{"formula": "rock-salt stannous selenide", "case": "Rh_Sn, 1 of 27 replaced", "xc": "DFT (PBEsol)", "remark": "doubtful", "M_tot per cell [μ_B]": 0.250, "highest spin magnetic moment among all atomic sites [μ_B]": 0.122}
{"formula": "wolframite-type indium orthovanadate", "sg": "P2/c", "case": "Hf_V, 1 of 4 replaced", "xc": "r2SCAN meta-GGA", "M_tot per cell [μ_B]": 1, "highest spin magnetic moment among all atomic sites [μ_B]": 0.418}